Within hybrid DFT (HSE06), an O vacancy whose neighbors include 2 N in place of 2 O, near the interface of a-HfO2 on a-InGa3Zn2O8 (within non-crystalline InGa3Zn2O8, 0.7 Å from interface no. 1) (remark: one site in one model; a metastable level; the glass itself may hold the carrier; this method missed its lab check) is found to have a transition level above valence band of amorphous InGa3Zn2O8 (-1/-2) of 2.81 eV.
Within DFT (r2SCAN), defect complex V_O + 2 H near the heterointerface of an amorphous Al2O3 film on amorphous InGa3Zn2O8 (within non-crystalline Al2O3, 0.7 Å from interface no. 1) (remark: one site in one model; one charge is only metastable; the passivant doesn't stay bonded at the defect; includes a wider rearrangement of the stack; an unsure charge correction; the same calculation in HSE06 missed its lab check) is found to have a transition level above valence band of amorphous InGa3Zn2O8 (+4/+2) of 2.28 eV and a transition level above valence band of amorphous InGa3Zn2O8 (+4/0) of 2.32 eV.